Computed values

| compound | system | method | spin population summed over all Al atoms [electrons] | spin population summed over all O atoms [electrons] | spin population summed over all Zr atoms [electrons] |
|---|---|---|---|---|---|
| sapphire (Al2O3) | zirconium dopant on an aluminum site neighboring a zirconium dopant on an aluminum site (Zr_{Al}–Zr_{Al}), defect charge -1, electron spin 1/2, point symmetry close to Ci | HSE06 | 0.03 | 0.30 | 0.67 |